LaB12H12 [P31c]
functional: r2SCAN meta-GGA
site moments (La): 0.36 μB

Ba3ZnTe2O9 [P-3m1]
functional: r2SCAN meta-GGA
remark: metallic, and in good metals electrons carry most of the heat
bulk over shear modulus: 2.23
longitudinal sound speed: 5.51 km/s
transverse sound speed: 2.92 km/s
mean sound speed: 3.26 km/s
Debye temperature: 399 K
minimum lattice thermal conductivity: 1.1 W/(m K)

ZrTe$_{3}$ [Cmcm, No. 63]
functional: r2SCAN+rVV10
absorption of a small sphere in water (400 to 700 nm): 11 μm²/μm³
absorption of a small sphere in water (700 to 1350 nm): 4.6 μm²/μm³

AgRhBr$_{4}$ [C2/m, No. 12]
functional: r2SCAN+rVV10
formation energy: -0.48 eV/atom

C6H18N2O6S2Zn [C2/c]
functional: r2SCAN+rVV10
energy above hull: 134 meV/atom
cohesive energy: 4.08 eV/atom
density: 1.75 g/cm³

La$_{2}$RuAg [P2/m, No. 10]
functional: r2SCAN meta-GGA
interband ε2 (3 eV): 15
interband ε2 (5 eV): 6.9

NiAuF$_{5}$ [C2/c, No. 15]
functional: r2SCAN+U
electron mass (along b): 12 m_e
electron mass (at 3° from [101]): 17 m_e

CsBrF6 [R-3]
functional: r2SCAN + SOC
valence spin splitting: 0.00 meV
valence spin splitting coefficient α: 0.00 eV Å
conduction split off energy: 0.44 eV
conduction spin splitting: 0.00 meV
conduction spin splitting coefficient α: 0.00 eV Å